{"formula": "clean Mo(110) surface", "case": "reaction Mo(CO)6 → Mo(CO)5* + CO* at a full inhibitor layer of diethyl sulfide (bound by Et2S → C2H5S* + C2H5*; 2.6 per nm²), cell footprint 1.54 nm²", "xc": "r2SCAN+rVV10", "remark": "not checked against measurements; other bonds change too; the inhibitors move aside, over an unknown barrier", "reaction energy (from the separated reactants to the adsorbed products) [eV]": -2.53}
{"formula": "bare Cu(111)", "case": "reaction Ru(PhEt)(Et-chd) → C16H21Ru* + H* (by C-H scission; Ru(PhEt)(Et-chd) = (1-ethyl-1,4-cyclohexadiene)(ethylbenzene)ruthenium), 1.48 nm² cell", "xc": "rev-vdW-DF2//r2SCAN+rVV10", "remark": "not checked against measurements", "reaction energy (from the separated reactants to the adsorbed products) [eV]": -0.18}
{"formula": "amorphous HfO₂ surface with an OH density of 6.7 nm⁻²", "case": "reaction C6H15OSi* + H2O → C6H16OSi + OH* at a full inhibitor layer of butyl(dimethylamino)dimethylsilane (bound by SiMe2(nBu)(NMe2) + H* → SiC6H15* + C2H7N; 2.5 per nm²), cell footprint 1.19 nm²", "xc": "ωB97M-V//r2SCAN+rVV10", "remark": "r2SCAN+rVV10 missed its lab check on layers' densities and losses; one patch of a glass that a learned potential made; other bonds change too", "reaction energy (from the separated reactants to the adsorbed products) [eV]": -0.46, "reaction energy (from the separated reactants to the separated products) [eV]": 0.87, "desorption energy of the gaseous product [eV]": 1.33}
{"formula": "α-cristobalite SiO₂(101) with a surface Si-H density of 4.9 nm⁻²", "case": "reaction Mo(CO)6 → Mo(CO)5* + CO, cell footprint 1.63 nm²", "xc": "ωB97M-V//r2SCAN+rVV10", "remark": "not checked against measurements", "reaction energy (from the separated reactants to the adsorbed products) [eV]": 0.61, "reaction energy (from the separated reactants to the separated products) [eV]": 0.74, "desorption energy of the gaseous product [eV]": 0.13}
{"formula": "bare TiN(100)", "case": "reaction Ru(tmm)(CO)3 → Ru(tmm)(CO)2* + CO* (Ru(tmm)(CO)3 = tricarbonyl(trimethylenemethane)ruthenium) at a full inhibitor layer of iodoethane (bound by EtI → C2H5* + I*; 1.7 per nm²), 1.78 nm² cell", "xc": "optB88-vdW//r2SCAN+rVV10", "remark": "not checked against measurements", "reaction energy (from the separated reactants to the adsorbed products) [eV]": -1.36}
{"formula": "clean Ru(0001) surface", "case": "reaction [C4H11O3Si]H* + Hf(NMe2)4 → [C4H11O3Si]Hf(NMe2)3* + HNMe2 (Hf(NMe2)4 = tetrakis(dimethylamido)hafnium) at a full inhibitor layer of butyltrihydroxysilane (bound by Si(nBu)(OH)3 → SiC4H11O3* + ½ H2; 5.1 per nm²), cell footprint 1.57 nm²", "xc": "rev-vdW-DF2//r2SCAN+rVV10", "remark": "not checked against measurements; a product has no bond to the surface, and might desorb", "reaction energy (from the separated reactants to the adsorbed products) [eV]": 0.67}
{"formula": "4H-SiC(0001) slab with every top-layer silicon atom terminated by one hydrogen atom", "case": "reaction Si-H* + Hf(OtBu)4 → Si-Hf(OtBu)3* + tBuOH (Hf(OtBu)4 = tetrakis(tert-butoxo)hafnium), cell footprint 1.56 nm²", "xc": "rev-vdW-DF2//r2SCAN+rVV10", "remark": "not checked against measurements; on the hexagonally stacked one of this polytype's two terraces", "reaction energy (from the separated reactants to the separated products) [eV]": 0.93}
{"formula": "clean W(110) surface", "case": "reaction [C6H5O]* + Hf(NMe2)4 → NMe2* + [C6H5O]Hf(NMe2)3* (Hf(NMe2)4 = tetrakis(dimethylamido)hafnium) at a full inhibitor layer of phenol (bound by phenol → C6H5O* + ½ H2; 2.7 per nm²), cell footprint 1.48 nm²", "xc": "r2SCAN+rVV10", "remark": "not checked against measurements", "reaction energy (from the separated reactants to the adsorbed products) [eV]": -0.46}
{"formula": "amorphous MoO3 with 4.1 OH per nm² (a model of molybdenum's native oxide), carrying the product of O-H* + MoCl5 → O-MoCl4* + HCl (with that O pulled off the surface)", "case": "reaction MoOCl4* + H2 → MoHOCl3* + HCl, cell footprint 1.46 nm²", "xc": "HSE06-D3(BJ)//r2SCAN+rVV10", "remark": "not checked against measurements; one patch of a glass that a learned potential made; the precursor's own reaction is doubtful", "reaction energy (from the separated reactants to the separated products) [eV]": 0.38}
{"formula": "bare a-Al₂O₃", "case": "reaction Ru(tmm)(CO)3 → Ru(tmm)(CO)2* + CO (Ru(tmm)(CO)3 = tricarbonyl(trimethylenemethane)ruthenium) at a full inhibitor layer of aniline (bound by aniline → C6H6N* + H*; 2.7 per nm²), cell footprint 1.11 nm²", "xc": "rev-vdW-DF2//r2SCAN+rVV10", "remark": "not checked against measurements; one patch of a glass that a learned potential made", "reaction energy (from the separated reactants to the adsorbed products) [eV]": 1.84, "reaction energy (from the separated reactants to the separated products) [eV]": 1.57}
{"formula": "amorphous Si3N4 with 4.3 F and 4.3 NH per nm²", "case": "reaction Hf(MeCp)2Me(OMe) → Hf(MeCp)2(OMe)* + Me* (opening one of the surface's Si-N bonds; Hf(MeCp)2Me(OMe) = methoxo(methyl)bis(methylcyclopentadienyl)hafnium), 1.16 nm² cell", "xc": "HSE06-D3(BJ)//r2SCAN+rVV10", "remark": "not checked against measurements; its edge-sharing tetrahedra may be unusually reactive; one patch of a glass that a learned potential made; the slab has a lower form", "reaction energy (from the separated reactants to the adsorbed products) [eV]": -1.32}
{"formula": "amorphous Ta₂O₅ surface with an OH density of 4.7 nm⁻²", "case": "reaction O-H* + MoCp2H2 → O-MoH(C5H5)2* + H2 (MoCp2H2 = bis(cyclopentadienyl)dihydridomolybdenum), cell footprint 1.27 nm²", "xc": "ωB97M-V//r2SCAN+rVV10", "remark": "not checked against measurements; a structure isn't fully relaxed; one patch of a glass that a learned potential made; the slab has a lower form", "reaction energy (from the separated reactants to the adsorbed products) [eV]": -1.17, "reaction energy (from the separated reactants to the separated products) [eV]": -1.08, "desorption energy of the gaseous product [eV]": 0.09}